Tm<sub>2</sub>SrO<sub>4</sub> in Pnma
functional: harmonic phonons in HSE06 (as a correction to r2SCAN's)
rms vibrational amplitude of oxygen along a single axis at 298 K with the HSE06 hybrid functional: 0.078 Å
average vibrational frequency of oxygen atoms with the HSE06 hybrid functional: 388 cm^-1

calcite-type GaBO<sub>3</sub> in R-3c
functional: harmonic phonons in HSE06 (as a correction to r2SCAN's)
rms vibrational amplitude of oxygen along a single axis at 298 K with the HSE06 hybrid functional: 0.064 Å
average vibrational frequency of oxygen atoms with the HSE06 hybrid functional: 558 cm^-1

Cu3Mg2SbO6 in R-3c
functional: harmonic phonons in HSE06 (as a correction to r2SCAN's)
rms vibrational amplitude of oxygen along a single axis at 298 K with the HSE06 hybrid functional: 0.074 Å
average vibrational frequency of oxygen atoms with the HSE06 hybrid functional: 488 cm^-1

triclinic V<sub>2</sub>NiO<sub>6</sub>
functional: harmonic phonons in HSE06 (as a correction to r2SCAN's, with PBEsol+U's Born charges)
rms vibrational amplitude of oxygen along a single axis at 298 K with the HSE06 hybrid functional: 0.087 Å
average vibrational frequency of oxygen atoms with the HSE06 hybrid functional: 462 cm^-1

Al4SiO8 in C2/m
functional: harmonic phonons in HSE06 (as a correction to r2SCAN's)
rms vibrational amplitude of oxygen along a single axis at 298 K with the HSE06 hybrid functional: 0.063 Å
average vibrational frequency of oxygen atoms with the HSE06 hybrid functional: 548 cm^-1

CaFe2O4-type La<sub>2</sub>BaO<sub>4</sub>
functional: harmonic phonons in HSE06 (as a correction to r2SCAN's)
rms vibrational amplitude of oxygen along a single axis at 298 K with the HSE06 hybrid functional: 0.105 Å
average vibrational frequency of oxygen atoms with the HSE06 hybrid functional: 300 cm^-1